MnAu5 in P-62m, at 3 GPa
functional: DFT-HSE06
mean density of states in a window of roughly ±0.2 eV centred on E_F: 0.262 states/eV per atom
spin polarisation of the electronic states near the Fermi level: -13.32 %
maximum site-projected spin moment: 4.590 Bohr magnetons

Cu3Au-type Ir3Ta, at 6 GPa
functional: DFT (LDA)
mean density of states in a window of roughly ±0.2 eV centred on E_F: 0.350 states/eV per atom
avg. Fermi velocity v_F: 6.393 10⁵ m/s

AlW in P4/nmm, #129
functional: DFT-r2SCAN
mean density of states in a window of roughly ±0.2 eV centred on E_F: 0.419 states/eV per atom
avg. Fermi velocity v_F: 5.016 10⁵ m/s
direction-averaged Drude plasma frequency: 4.548 eV
unscreened plasma energy in the basal plane: 5.149 eV
ħω_p,c: 3.006 eV
direction-averaged ρλ: 14.05 10⁻¹⁶ Ω m²

TiCu3 in Fm-3m, #225
functional: DFT (LDA)
mean density of states in a window of roughly ±0.2 eV centred on E_F: 0.721 states/eV per atom
avg. Fermi velocity v_F: 3.360 10⁵ m/s

Zr2Ti in I4/mmm, #139, lattice parameters set to HfZr2 values
functional: optB86b-vdW
mean density of states in a window of roughly ±0.2 eV centred on E_F: 1.856 states/eV per atom
avg. Fermi velocity v_F: 2.561 10⁵ m/s

CdI2-type VTe2, [1-100]–[11-20] shear strain: +6.75%
functional: r2SCAN+D3(BJ)+SOC
mean density of states in a window of roughly ±0.2 eV centred on E_F: 0.489 states/eV per atom
maximum site-projected spin moment: 1.608 Bohr magnetons
maximum absolute site-resolved orbital moment m_orb: 0.025 Bohr magnetons

SrPdAs in P63/mmc
functional: DFT (LDA)
mean density of states in a window of roughly ±0.2 eV centred on E_F: 0.711 states/eV per atom

MoSe3 in Imma, #74
functional: DFT (LDA)
mean density of states in a window of roughly ±0.2 eV centred on E_F: 0.632 states/eV per atom

Sr2GaAuN in P4/mmm
functional: SCAN+rVV10
mean density of states in a window of roughly ±0.2 eV centred on E_F: 0.469 states/eV per atom

Sc2Zr2FeRuCo2 in I4mm, +2.4% biaxial strain in the (001) plane
functional: DFT-r2SCAN
mean density of states in a window of roughly ±0.2 eV centred on E_F: 0.393 states/eV per atom
E_strain: 18.83 meV/atom
average in-plane normal stress (+ tensile, − compressive): 7.648 GPa

Sc4AsTe3 in Cmmm, #65
functional: DFT-PBEsol
mean density of states in a window of roughly ±0.2 eV centred on E_F: 0.543 states/eV per atom
polycrystalline shear modulus in the Voigt-Reuss-Hill approximation: 40.28 GPa
Hill Young's modulus E_H: 102.1 GPa
isotropic Poisson ratio (VRH): 0.268
speed of sound (longitudinal, polycrystalline): 4.741 km s⁻¹
transverse sound velocity v_t of the polycrystalline aggregate: 2.670 km s⁻¹

Al2Cu4TiHf in P-6m2, #187
functional: DFT-r2SCAN
mean density of states in a window of roughly ±0.2 eV centred on E_F: 0.347 states/eV per atom

Al3Sc2Ge in R-3m, #166
functional: DFT-PBEsol
mean density of states in a window of roughly ±0.2 eV centred on E_F: 0.365 states/eV per atom
polycrystalline shear modulus in the Voigt-Reuss-Hill approximation: 71.66 GPa
Hill Young's modulus E_H: 171.3 GPa
C11: 186.2 GPa
C12: 47.42 GPa
C13: 48.13 GPa

Ge5Sn in I-4m2, #119
functional: DFT-r2SCAN
mean density of states in a window of roughly ±0.2 eV centred on E_F: 0.015 states/eV per atom

Cu3SrO4 in Cmmm, #65
functional: TM
mean density of states in a window of roughly ±0.2 eV centred on E_F: 0.076 states/eV per atom
spin polarisation of the electronic states near the Fermi level: 41.12 %
maximum site-projected spin moment: 0.484 Bohr magnetons

Au2Y3Ge in P4/mmm, #123
functional: rev-vdW-DF2
mean density of states in a window of roughly ±0.2 eV centred on E_F: 0.701 states/eV per atom

Ag8TiSc in P4/m, #83
functional: r2SCAN+SOC
mean density of states in a window of roughly ±0.2 eV centred on E_F: 0.289 states/eV per atom

Pt4ZrMg2Ge in P4/mmm, #123
functional: rVV10
mean density of states in a window of roughly ±0.2 eV centred on E_F: 0.512 states/eV per atom

Ni4CuAl3 in P4/mmm
functional: DFT (LDA)
mean density of states in a window of roughly ±0.2 eV centred on E_F: 0.458 states/eV per atom

Zn4ZrY in F-43m, #216, lattice parameters set to YZrAl4 values
functional: AM05
mean density of states in a window of roughly ±0.2 eV centred on E_F: 1.257 states/eV per atom

SnFe6Si in P4/mmm, #123
functional: SOGGA11
mean density of states in a window of roughly ±0.2 eV centred on E_F: 0.910 states/eV per atom
spin polarisation of the electronic states near the Fermi level: -29.35 %
maximum site-projected spin moment: 2.636 Bohr magnetons

Ga2Al2Y in I4/mmm, #139
functional: WC
mean density of states in a window of roughly ±0.2 eV centred on E_F: 0.550 states/eV per atom

PtAu3 in Pm-3m, on the lattice of PtPd3
functional: r2SCAN+SOC
mean density of states in a window of roughly ±0.2 eV centred on E_F: 0.395 states/eV per atom
avg. Fermi velocity v_F: 7.929 10⁵ m/s

AlPd3 in P63/mmc, #194, lattice parameters set to Ag3Al values
functional: SCAN
mean density of states in a window of roughly ±0.2 eV centred on E_F: 0.855 states/eV per atom